First-principles data

PBEsol on HSE06 bands+SOC run on wurtzite ZnTe in P63mc, holes finished: conductivity effective mass along a at 300 K = 0.40 m₀, transport effective mass in the c direction at 300 K = 1.0 m₀
PBEsol on HSE06 bands run on ilmenite MgTiO3, electrons (remark: At their thermal speed the carriers would travel less than 0.5 nm between collisions, so transport in bands, which the calculation assumes, doesn't hold) finished: conductivity effective mass along a at 300 K = 3.6 m₀, transport effective mass in the c direction at 300 K = 10 m₀
PBEsol on HSE06 bands run on 2H-WS2 in P63/mmc, holes finished: conductivity effective mass along a at 300 K = 0.60 m₀, transport effective mass in the c direction at 300 K = 0.73 m₀
PBEsol on HSE06 bands+SOC run on tetragonal ZrO2, holes (remark: The mobility isn't shown to be converged with the carriers' mesh of wavevectors; At their thermal speed the carriers would travel less than 0.5 nm between collisions, so transport in bands, which the calculation assumes, doesn't hold) finished: conductivity effective mass along a at 300 K = 3.7 m₀, transport effective mass in the c direction at 300 K = 1.0 m₀
PBEsol on HSE06 bands+SOC run on stannite Cu2ZnGeS4 in No. 121, holes finished: conductivity effective mass along a at 300 K = 0.90 m₀, transport effective mass in the c direction at 300 K = 0.80 m₀